Calculated properties

r²SCAN+rVV10 predicts that hexagonal Sr2PdAuSb2 (P-6m2, hexagonal) has a width of the photon-energy range with hyperbolic dispersion of 0.31 eV and a mean imaginary dielectric constant ε₂ due to interband transitions at wavelengths of 800 to 2500 nm of 10.
r2SCAN predicts that Zn4In2Ga5 (C2/m) has a width of the photon-energy range with hyperbolic dispersion of 0.00 eV and a mean imaginary dielectric constant ε₂ due to interband transitions at wavelengths of 800 to 2500 nm of 95.
r2SCAN predicts that rhombohedral CaMg2Au4Al (R-3m, rhombohedral) has a width of the photon-energy range with hyperbolic dispersion of 0.00 eV and a mean imaginary dielectric constant ε₂ due to interband transitions at wavelengths of 800 to 2500 nm of 44.
r2SCAN gives monoclinic Cr2NiRh2 (C2/m, monoclinic) a width of the photon-energy range with hyperbolic dispersion of 0.00 eV and a mean imaginary dielectric constant ε₂ due to interband transitions at wavelengths of 800 to 2500 nm of 77.
r²SCAN+U predicts that BaNdCo2O5 (P4/mmm) has a width of the photon-energy range with hyperbolic dispersion of 0.92 eV and a mean imaginary dielectric constant ε₂ due to interband transitions at wavelengths of 800 to 2500 nm of 1.6.
r2SCAN predicts that SrInSn (P-6m2) has a width of the photon-energy range with hyperbolic dispersion of 0.00 eV and a mean imaginary dielectric constant ε₂ due to interband transitions at wavelengths of 800 to 2500 nm of 15.
r2SCAN predicts that Sr3Au2Al9 (Immm) has a width of the photon-energy range with hyperbolic dispersion of 0.00 eV and a mean imaginary dielectric constant ε₂ due to interband transitions at wavelengths of 800 to 2500 nm of 35.
r2SCAN gives MgRhIn4 (Pmma) a width of the photon-energy range with hyperbolic dispersion of 0.00 eV and a mean imaginary dielectric constant ε₂ due to interband transitions at wavelengths of 800 to 2500 nm of 41.
r2SCAN gives NiAuGa (C2/m) a width of the photon-energy range with hyperbolic dispersion of 0.00 eV and a mean imaginary dielectric constant ε₂ due to interband transitions at wavelengths of 800 to 2500 nm of 50.
r2SCAN gives Mg7Ag3 (C2/m) a width of the photon-energy range with hyperbolic dispersion of 0.00 eV and a mean imaginary dielectric constant ε₂ due to interband transitions at wavelengths of 800 to 2500 nm of 52.
r2SCAN predicts that Hf3IrCu2 (P-3m1) has a width of the photon-energy range with hyperbolic dispersion of 0.00 eV and a mean imaginary dielectric constant ε₂ due to interband transitions at wavelengths of 800 to 2500 nm of 49.
r2SCAN gives Mg3Bi (P63/mmc) a width of the photon-energy range with hyperbolic dispersion of 0.00 eV and a mean imaginary dielectric constant ε₂ due to interband transitions at wavelengths of 800 to 2500 nm of 53.
r2SCAN predicts that orthorhombic NbW2Mo (Immm, orthorhombic) has a width of the photon-energy range with hyperbolic dispersion of 0.00 eV and a mean imaginary dielectric constant ε₂ due to interband transitions at wavelengths of 800 to 2500 nm of 32.
r2SCAN predicts that orthorhombic Nd2Zn5Sn (Cmcm, orthorhombic) has a width of the photon-energy range with hyperbolic dispersion of 0.00 eV and a mean imaginary dielectric constant ε₂ due to interband transitions at wavelengths of 800 to 2500 nm of 36.
r2SCAN predicts that RhCu2Zn5 (I4/mmm) has a width of the photon-energy range with hyperbolic dispersion of 0.00 eV and a mean imaginary dielectric constant ε₂ due to interband transitions at wavelengths of 800 to 2500 nm of 36.
r2SCAN gives hexagonal Sc2CrRu3 (P6_3/mmc, hexagonal) a width of the photon-energy range with hyperbolic dispersion of 0.00 eV and a mean imaginary dielectric constant ε₂ due to interband transitions at wavelengths of 800 to 2500 nm of 61.
r2SCAN gives Ca6Zn5Sn (Immm) a width of the photon-energy range with hyperbolic dispersion of 0.00 eV and a mean imaginary dielectric constant ε₂ due to interband transitions at wavelengths of 800 to 2500 nm of 22.
r2SCAN gives tetragonal Ti2Ni2Sn (P4_2/mnm, tetragonal) a width of the photon-energy range with hyperbolic dispersion of 0.00 eV and a mean imaginary dielectric constant ε₂ due to interband transitions at wavelengths of 800 to 2500 nm of 45.
r²SCAN+rVV10 predicts that tetragonal CaAgBi2 (P4/mmm, tetragonal) has a width of the photon-energy range with hyperbolic dispersion of 0.00 eV and a mean imaginary dielectric constant ε₂ due to interband transitions at wavelengths of 800 to 2500 nm of 16.
r2SCAN predicts that Sc8Si3AsTe4 (R-3m) has a width of the photon-energy range with hyperbolic dispersion of 0.00 eV and a mean imaginary dielectric constant ε₂ due to interband transitions at wavelengths of 800 to 2500 nm of 9.4.
r2SCAN gives hexagonal Sc3Pd2CuIn3 (P-62m, hexagonal) a width of the photon-energy range with hyperbolic dispersion of 0.10 eV and a mean imaginary dielectric constant ε₂ due to interband transitions at wavelengths of 800 to 2500 nm of 30.
r2SCAN predicts that tetragonal Ca2Ni4GaAs3 (P-4m2, tetragonal) has a width of the photon-energy range with hyperbolic dispersion of 0.00 eV and a mean imaginary dielectric constant ε₂ due to interband transitions at wavelengths of 800 to 2500 nm of 26.
r2SCAN gives YRh2Pt3 (Cmmm) a width of the photon-energy range with hyperbolic dispersion of 0.00 eV and a mean imaginary dielectric constant ε₂ due to interband transitions at wavelengths of 800 to 2500 nm of 60.
r²SCAN+rVV10 gives orthorhombic SnBi3 (Pmmn, orthorhombic) a width of the photon-energy range with hyperbolic dispersion of 0.36 eV and a mean imaginary dielectric constant ε₂ due to interband transitions at wavelengths of 800 to 2500 nm of 46.
r2SCAN gives Sc2RhSi (Amm2) a width of the photon-energy range with hyperbolic dispersion of 0.00 eV and a mean imaginary dielectric constant ε₂ due to interband transitions at wavelengths of 800 to 2500 nm of 39.
r²SCAN+rVV10 gives monoclinic PdAuTe4 (C2/m, monoclinic) a width of the photon-energy range with hyperbolic dispersion of 0.00 eV and a mean imaginary dielectric constant ε₂ due to interband transitions at wavelengths of 800 to 2500 nm of 67.
r2SCAN gives Ca2PdIn3 (Pmm2) a width of the photon-energy range with hyperbolic dispersion of 0.00 eV and a mean imaginary dielectric constant ε₂ due to interband transitions at wavelengths of 800 to 2500 nm of 21.
r2SCAN predicts that monoclinic Zn2GaAl6 (C2/m, monoclinic) has a width of the photon-energy range with hyperbolic dispersion of 0.00 eV and a mean imaginary dielectric constant ε₂ due to interband transitions at wavelengths of 800 to 2500 nm of 105.
r2SCAN predicts that La3PdPt2In3 (P-62m) has a width of the photon-energy range with hyperbolic dispersion of 0.00 eV and a mean imaginary dielectric constant ε₂ due to interband transitions at wavelengths of 800 to 2500 nm of 28.
r2SCAN gives hexagonal BaMg3Au2 (P6/mmm, hexagonal) a width of the photon-energy range with hyperbolic dispersion of 0.00 eV and a mean imaginary dielectric constant ε₂ due to interband transitions at wavelengths of 800 to 2500 nm of 50.
r²SCAN+rVV10 predicts that monoclinic AuGeSe3 (C2/m, monoclinic) has a width of the photon-energy range with hyperbolic dispersion of 0.33 eV and a mean imaginary dielectric constant ε₂ due to interband transitions at wavelengths of 800 to 2500 nm of 2.1.
r2SCAN predicts that tetragonal YRh2Zn (P4/mmm, tetragonal) has a width of the photon-energy range with hyperbolic dispersion of 0.00 eV and a mean imaginary dielectric constant ε₂ due to interband transitions at wavelengths of 800 to 2500 nm of 17.